Computed values

r2SCAN+rVV10 run on CeCsPo₂ in R3̄m finished: electrons per atom (filled shells, Cs 5p) = 6.0, band centre from the valence band top (filled shells, Cs 5p) = -9.14 eV, electrons per atom (filled shells, Ce 5d) = 1.7, band centre from the valence band top (filled shells, Ce 5d) = -2.17 eV, electrons per atom (filled shells, Ce 4f) = 1.2, band centre from the valence band top (filled shells, Ce 4f) = -0.12 eV
r2SCAN+U run on WCeO₄Br in Pc finished: electrons per atom (filled shells, O 2p) = 4.8, band centre from the valence band top (filled shells, O 2p) = -4.59 eV, electrons per atom (filled shells, Br 4p) = 5.4, band centre from the valence band top (filled shells, Br 4p) = -2.44 eV
r2SCAN+rVV10 run on BiPtSr in P6̄m2 finished: electrons per atom (filled shells, Pt 5d) = 9.3, band centre from the Fermi level (filled shells, Pt 5d) = -2.67 eV, electrons per atom (filled shells, Bi 6s) = 1.8, band centre from the Fermi level (filled shells, Bi 6s) = -11.23 eV, electrons per atom (filled shells, Bi 6p) = 3.9, band centre from the Fermi level (filled shells, Bi 6p) = -2.75 eV
r2SCAN meta-GGA run on Sr3Mg2Au4 in C2/m finished: electrons per atom (filled shells, Au 5d) = 9.9, band centre from the Fermi level (filled shells, Au 5d) = -4.80 eV